When a surface Al atom (bonded to 3 N, and to Cl of the adsorbate; 1.7 Å below the adsorbate-free surface's top heavy atom) beside reacted SiMe3Cl (split into C3H9Si (on F) and Cl (on Al)) on partially F-terminated AlN(0001) (three F to every four top Al atoms) (surface concentration Γ = 1.00 nm⁻²) is calculated with HSE06 ΔSCF on r²SCAN+rVV10 geometries (remark: its lab check passed, but had no case like this; the slab has an unscreened polarization field; the slab's own field lowers the top's lines by roughly 0.55 eV against the substrate's; its calibration, in a metal, may not carry over; other products may be lower), the Al 2p3/2 binding energy (referenced to the vacuum level of the adsorbate-free surface, calibrated to one measured line) is 79.96 eV.

When an Al atom (bonded to 2 C and Cl, and to O of the surface) of intact adsorbed AlMe2Cl on a-Si$_2$N$_2$O terminated by NH$_2$ (1.7 nm⁻²), OH (3.4 nm⁻²) and NH (3.4 nm⁻²) (surface concentration Γ = 0.85 nm⁻²) is calculated with PBEsol ΔSCF on r²SCAN+rVV10 geometries (remark: its lab check passed, but had no case like this; one small patch, and a learned potential made the glass; the surface is metastable, as it has a lower form; its calibration, in a metal, may not carry over), the Al 2p3/2 binding energy (referenced to the vacuum level of the adsorbate-free surface, calibrated to one measured line) is 78.30 eV.

We ran HSE06 ΔSCF on r²SCAN+rVV10 geometries on an Al atom (bonded to 2 C, and to N of the surface) of intact adsorbed AlMe3 on bare GaN(10-10) (coverage 1.01 per nm²) (remark: its lab check passed, but had no case like this; partly dissociated, with a bond stretched by over 18%; its calibration, in a metal, may not carry over; at best metastable, as a reacted form is lower) and found that its Al 2p3/2 binding energy (referenced to the vacuum level of the adsorbate-free surface, calibrated to one measured line) is 78.49 eV.

When an Al atom (in C2H5Al; bonded to C, and to 3 O of the surface) of the adsorbed product of the step O-H* + O-AlEt2* → (O)2AlEt* + C2H6 (earlier: AlEt3 monomer binds at O-H and loses Et as C2H6) on hydroxylated hexagonal La$_2$O$_3$(0001) (10.0 OH/nm²) (surface concentration Γ = 0.83 nm⁻²) is calculated with PBEsol ΔSCF on r²SCAN+rVV10 geometries (remark: its lab check passed, but had no case like this; one of several forms of this termination; the surface is metastable, as it has a lower form; its calibration, in a metal, may not carry over; the product may have lower forms; a little less sure, as it converged slowly), the Al 2p3/2 binding energy (referenced to the vacuum level of the adsorbate-free surface, calibrated to one measured line) is 76.02 eV.

When an Al atom (in C2H6Al; bonded to 2 C, and to 3 O of the surface) of the adsorbed product of the step O-H* + AlMe3 → O-AlMe2* + CH4 on OH-covered β-Ga$_2$O$_3$(010) (terminal hydroxyl density 5.8 nm⁻², bridging hydroxyl density 5.8 nm⁻²) (surface concentration Γ = 0.73 nm⁻²) is calculated with PBEsol ΔSCF on r²SCAN+rVV10 geometries (remark: its lab check passed, but had no case like this; its calibration, in a metal, may not carry over; the product may have lower forms), the Al 2p3/2 binding energy (referenced to the vacuum level of the adsorbate-free surface, calibrated to one measured line) is 77.51 eV.

We ran HSE06 ΔSCF on r²SCAN+rVV10 geometries on a surface Al atom (bonded to 3 O, and to Cl of the adsorbate; 0.4 Å above the adsorbate-free surface's top heavy atom) beside the adsorbed product of the step BCl3 → BCl2* + Cl* on clean (0001) face of Al$_2$O$_3$ in the alpha phase (surface concentration Γ = 0.73 nm⁻²) (remark: its lab check passed, but had no case like this; its calibration, in a metal, may not carry over; the product may have lower forms) and found that its Al 2p3/2 binding energy (referenced to the vacuum level of the adsorbate-free surface, calibrated to one measured line) is 79.96 eV.

When an Al atom (in CH3Al; bonded to C, and to 3 O of the surface) of the adsorbed product of the step O-H* + O-AlMe2* → (O)2AlMe* + CH4 (earlier: AlMe3 monomer binds at O-H and loses Me as CH4) on am-Ta$_2$O$_5$ with a surface OH concentration of 4.7 per nm² (surface concentration Γ = 0.79 nm⁻²) is calculated with r²SCAN ΔSCF on r²SCAN+rVV10 geometries (remark: its lab check passed, but had no case like this; one small patch, and a learned potential made the glass; the surface is metastable, as it has a lower form; its calibration, in a metal, may not carry over; the product may have lower forms), the Al 2p3/2 binding energy (referenced to the vacuum level of the adsorbate-free surface, calibrated to one measured line) is 78.50 eV.

We ran RPBE ΔSCF on r²SCAN+rVV10 geometries on an Al atom (in C2H6Al; bonded to 2 C, and to 3 Rh of the surface) of the adsorbed product of the step AlMe3 → AlMe2* + Me* on bare Rh(111) slab (surface concentration Γ = 1.01 nm⁻²) (remark: its lab check passed, but had no case like this; its calibration, in a metal, may not carry over; the product may have lower forms) and found that its Al 2p3/2 core-level binding energy (CLBE, Fermi-level reference, aligned to one measured peak) is 72.60 eV.